Computed values

second intermediate in the aqueous cleavage of the B-O bond of B(OH)2-OSi(OH)3 (a cluster model of borosilicate glass) by H3PO4, 4 further explicit waters, etchant at 1 mol/L, associative path; at this point: adduct by ωB97M-V/SMD//B3LYP-D4 => B-O Wiberg bond order (bond to the leaving group) 0.54, intrinsic atomic orbital charge on the central B 0.90 e, intrinsic atomic orbital charge on the leaving O -0.78 e
second transition state in the aqueous cleavage of the B-O bond of B(OH)2-OSi(OH)3 (a cluster model of borosilicate glass) by HF, no further explicit waters, etchant at 1 mol/L, associative path; at this point: H transfer by ωB97M-V/SMD//B3LYP-D4 => B-O Wiberg bond order (bond to the leaving group) 0.68, intrinsic atomic orbital charge on the central B 0.95 e, intrinsic atomic orbital charge on the leaving O -0.93 e